First-principles data

tetragonal Cd2Ru (No. 123) was studied in r²SCAN, where its lowest optical phonon at the zone centre (negative if imaginary) equals 67.03 cm⁻¹. hexagonal HfGe (No. 194) was studied in rSCAN, where its volume equals 19.6 Å³/atom. Within SevenNet-0 (machine-learned potential), MgLu2SnO6 (R-3) (remark: without LO-TO splitting) is found to have a highest zone-center phonon of 609 cm-1. Within r²SCAN, rhombohedral SnGeSeTe (No. 160) (+3% biaxial strain in the (0001) plane) is found to have a volume of 28.9 Å³/atom. tetragonal InPd5Ge (No. 123) was studied in optB88-vdW, where its formation energy equals -0.46 eV/atom. cubic CdPtY2 (No. 225) was studied in HSE, where its density of states within about 0.2 eV of the Fermi level equals 0.430 states/eV per atom and its mean Fermi velocity equals 6.407 10⁵ m/s. Within r²SCAN+D3(BJ)-ATM, monoclinic MgSrO4 (No. 5) is found to have a calculated smallest direct gap of 4.051 eV. tetragonal Lu3O4Br (No. 123) was studied in GGA-PBEsol, where its volume equals 15.9 Å³/atom.